With r2SCAN, we obtain for a cubic BiWNb$_6$(111) slab (F4$_1$32, #210) a surface formation energy of 1.9 J/m^2.
With r2SCAN, we obtain for Co3GaGe2 (P6/mmm) a ΔH$_f$ of -0.1 eV atom⁻¹.
With r2SCAN, we obtain for monoclinic Ni$_3$Ce$_5$Sr (P2$_1$/m, #11) an average volume per atom of 25 Å^3/atom.
Calculations on tetragonal Cu$_2$YSr$_2$O$_6$ (I4/mmm, #139) with r2SCAN yield a magnetic moment per atom of 0.0 μB per atom.
With r2SCAN, we obtain for monoclinic HfCoYN$_3$ (C2/m, #12) (remark: the magnetic order is undecided) a magnetic moment per atom of 0.2 μB per atom.
Calculations on cubic MgCs$_6$Ge$_6$Si$_2$ (Pa-3, #205) with HSE06 yield a magnetic moment per atom of 0.0 μB per atom.
Calculations on tetragonal Al$_6$CuPd$_3$Fe$_2$ (P4/mmm, #123) (double counting: fixed, bands: pbesol, kelvin: 600) with PBEsol+DMFT at 600 K with a fixed double counting, paramagnetic yield a paramagnetic DMFT band gap of 0.0 eV, a DMFT mass enhancement 1/Z of 1.26, a Sommerfeld coefficient γ per formula unit from DMFT of 13.4 mJ/(mol K²), a largest persistent on-site moment along one axis in the paramagnetic DMFT solution of 0.29 μB and a largest DMFT instantaneous local moment m$_{inst}$ along the spin quantisation axis of 1.65 μB.
Calculations on Ni2Sb2Se5 (P2/m) with r²SCAN+rVV10 yield a site magnetic moment (max.) of 1.17 μB, a saturation magnetic polarisation J$_s$ of 0.01 T and an abs((N_↑ − N_↓)/(N_↑ + N_↓)) at E$_F$ of 27 %.